Simulation summary

At the DFT (r2SCAN) level, a Ga atom (bonded to 4 O at 1.82 to 1.87 Å) in a-InGaZnO (In:Ga:Zn = 1:1:2) (quenched structure 7, no defects) (remark: such values missed their lab check; a learned potential made the glass) shows a quadrupole coupling C_Q of ⁷¹Ga of -7.1 MHz and a field-gradient asymmetry η of 0.80.